Computed values

gas-phase dissociative electron attachment e⁻ + GaMe2F → GaMe2⁻ + F; r2SCAN-D4//ωB97X-D3(BJ) (remark: not checked against measurements); 0 K thermochemical limit for the reaction 4.89 eV
dissociative electron attachment to gas-phase SnH₂Br yielding SnHBr⁻ + H; B2GP-PLYP-D3(BJ)//ωB97X-D3(BJ) (remark: not checked against measurements); 0 K thermochemical limit for the reaction 0.03 eV
gas-phase dissociative ionization e⁻ + Ge(iPr)Cl3 → Ge(iPr)Cl2⁺ + Cl + 2 e⁻; r2SCAN-D4//ωB97X-D3(BJ) (remark: not checked against measurements); 0 K thermochemical limit for the reaction 11.43 eV
electron-impact ion-pair formation from gas-phase O₃ giving O₂⁺ and O⁻, parent molecule: ozone; r2SCAN-D4//ωB97X-D3(BJ) (remark: not checked against measurements); 0 K thermochemical limit for the reaction 11.86 eV
dissociative electron attachment to gas-phase FCN yielding CN⁻ + F, parent molecule: cyanogen fluoride; r2SCAN-D4//ωB97X-D3(BJ) (remark: not checked against measurements); 0 K thermochemical limit for the reaction 1.51 eV
ionizing electron–InCl₂(PH₃) collision producing InCl₂ + PH₃⁺ + 2e in the gas phase; ωB97M-V//ωB97X-D3(BJ) (remark: not checked against measurements); 0 K thermochemical limit for the reaction 10.27 eV
gas-phase dissociative ionization e⁻ + TeH(OSiMe3) → Te(OSiMe3)⁺ + H + 2 e⁻; B2GP-PLYP-D3(BJ)//ωB97X-D3(BJ) (remark: not checked against measurements); 0 K thermochemical limit for the reaction 10.32 eV
gas-phase dissociative ionization e⁻ + Ru(dmbd)(CO) → Ru(dmbd) + CO⁺ + 2 e⁻, dmbd: 2,3-dimethylbutadiene; r2SCAN-D4//ωB97X-D3(BJ) (remark: not checked against measurements); 0 K thermochemical limit for the reaction 16.47 eV
dissociative electron attachment to gas-phase IrO₂Cl₂ yielding IrO₂Cl⁻ + Cl; ωB97M-V//ωB97X-D3(BJ) (remark: not checked against measurements); 0 K thermochemical limit for the reaction -1.46 eV
gas-phase dissociative ionization e⁻ + nPrSH → C2H5⁺ + CH2SH + 2 e⁻, parent molecule: 1-propanethiol; ωB97M-V//ωB97X-D3(BJ) (remark: not checked against measurements); 0 K thermochemical limit for the reaction 11.48 eV
gas-phase dissociative ionization e⁻ + WF6(SMe2) → WF6 + Me2S⁺ + 2 e⁻; r2SCAN-D4//ωB97X-D3(BJ) (remark: not checked against measurements); 0 K thermochemical limit for the reaction 8.59 eV
electron-impact cracking of NbCl₅(CO) gas to NbCl₄(CO)⁺ + Cl + 2e⁻; r2SCAN-D4//ωB97X-D3(BJ) (remark: not checked against measurements); 0 K thermochemical limit for the reaction 10.67 eV
dissociative electron attachment to gas-phase PF₂Br yielding PFBr⁻ + F; PBE0-D3(BJ)//ωB97X-D3(BJ) (remark: not checked against measurements); 0 K thermochemical limit for the reaction 3.85 eV
gas-phase dissociative ionization e⁻ + Ru(EtCp)Et(CO) → Ru(EtCp)(CO)⁺ + C2H5 + 2 e⁻; r2SCAN-D4//ωB97X-D3(BJ) (remark: not checked against measurements); 0 K thermochemical limit for the reaction 9.20 eV
the gas-phase dissociative electron attachment e⁻ + MgH(NMe2) → Mg(NMe2)⁻ + H; PBE0-D3(BJ)//ωB97X-D3(BJ) (remark: not checked against measurements); 0 K thermochemical limit for the reaction 1.63 eV
gas-phase dissociative electron attachment e⁻ + In(NHMe) → In + NHMe⁻; r2SCAN-D4//ωB97X-D3(BJ) (remark: not checked against measurements); 0 K thermochemical limit for the reaction 2.30 eV